DFT results

DFT-HSE06 run on Ti4VBi2 (I4/mcm) finished: density of states within about 0.4 eV of the Fermi level = 0.580 states/eV per atom
HSE03 run on intermetallic SrAgIn2 (Cmcm), neutral In_{Ag} center, cell size N_atoms = 32 finished: density of states within about 0.4 eV of the Fermi level = 0.327 states/eV per atom
DFT-HSE06 run on intermetallic Ca3Rh8In (R3m), Pd_{Rh} center (site 2 of 4), 1 in every 32 substituted finished: density of states within about 0.4 eV of the Fermi level = 0.587 states/eV per atom
DFT-PBEsol run on Ba2CoMoO6 (Fm-3m), W substituting for Mo, 1 in 4 finished: density of states within about 0.4 eV of the Fermi level = 0.336 states/eV per atom, spin polarisation near the Fermi level = -85.64 %, net spin moment of the cell = 12 μB, largest spin moment on one atom = 2.601 μB
HSEsol run on intermetallic Ni2CuAl4 (C2/m) finished: density of states within about 0.4 eV of the Fermi level = 0.228 states/eV per atom
DFT-r2SCAN run on RuMo3C2N2 (P-3m1), W_{Mo} center (next to 3 C and 3 N), 1 in every 12 substituted finished: density of states within about 0.4 eV of the Fermi level = 0.534 states/eV per atom
r2SCAN+D3(BJ)-ATM run on intermetallic Pd9Au2Ag (P4/mmm), neutral N_{i} center, cell size N_atoms = 24 finished: density of states within about 0.4 eV of the Fermi level = 0.972 states/eV per atom
DFT-r2SCAN run on MoRu2Si (P4/mmm) finished: density of states within about 0.4 eV of the Fermi level = 0.559 states/eV per atom
DFT (LDA) run on intermetallic Ti6Rh7Al16 (Fm-3m) finished: density of states within about 0.4 eV of the Fermi level = 0.538 states/eV per atom
GAM run on W2Ru2Cu3Ni (Fmmm) finished: density of states within about 0.4 eV of the Fermi level = 0.776 states/eV per atom
optB88-vdW run on Hf5S3Se5Te2 (P3m1) finished: density of states within about 0.4 eV of the Fermi level = 0.231 states/eV per atom
MS-B86bl run on WMoNbC3 (tungsten molybdenum niobium carbide) (Pm) finished: density of states within about 0.4 eV of the Fermi level = 0.454 states/eV per atom
DFT-PBEsol run on LaIr2CoAl4 (R-3m), Fe substituting for Ir, 1 in 8 finished: density of states within about 0.4 eV of the Fermi level = 0.507 states/eV per atom
mBEEF run on intermetallic Hf2MnIr (Fm-3m) finished: density of states within about 0.4 eV of the Fermi level = 0.300 states/eV per atom
HSEsol run on intermetallic VMo7 (R-3m), neutral Vac_{V} center, cell size N_atoms = 32 finished: density of states within about 0.4 eV of the Fermi level = 0.465 states/eV per atom
MS0 run on Mo3Al2C (molybdenum aluminum carbide) (P4132), Zr_{Mo} center, 1 in every 12 substituted finished: density of states within about 0.4 eV of the Fermi level = 0.560 states/eV per atom
DFT-r2SCAN run on TiMnCoPt (F-43m), Nb substituting for Ti, 1 in 8 finished: density of states within about 0.4 eV of the Fermi level = 0.490 states/eV per atom, spin polarisation near the Fermi level = 41.28 %, net spin moment of the cell = 47.98 μB, largest spin moment on one atom = 3.885 μB
DFT-r2SCAN run on CaLa3Se4 (Cmmm) finished: density of states within about 0.4 eV of the Fermi level = 0.512 states/eV per atom
DFT (LDA) run on intermetallic Zr5Co2Ga (I4/mcm), Sn_{Ga} center, 1 in every 4 substituted finished: density of states within about 0.4 eV of the Fermi level = 1.219 states/eV per atom
r2SCAN+rVV10 run on Ta6Co7 (R-3m), Zn substituting for Co (6-fold site), 1 in 28 finished: density of states within about 0.4 eV of the Fermi level = 1.043 states/eV per atom
DFT-HSE06 run on Sc3SiC (Pm-3m) finished: density of states within about 0.4 eV of the Fermi level = 0.376 states/eV per atom
DFT-r2SCAN run on intermetallic Mg4La3Sc (P4/mmm), Li_{Mg} center (9-fold site), 6.25% Li-doped finished: density of states within about 0.4 eV of the Fermi level = 1.048 states/eV per atom
r2SCAN+SOC run on Y3Ag2Si4 (yttrium silver silicide) (C2/m), neutral V_{Y} center (site 1 of 2), cell size N_atoms = 27 finished: density of states within about 0.4 eV of the Fermi level = 0.345 states/eV per atom
r2SCAN+D3(BJ)-ATM run on CsTe2O6 (Fd-3m), neutral Xe_{i} center, cell size N_atoms = 36 (remark: doubtful: the cells may differ in a second way, such as a distortion that only some of them made, so their differences needn't come from the stated change) finished: density of states within about 0.4 eV of the Fermi level = 0.011 states/eV per atom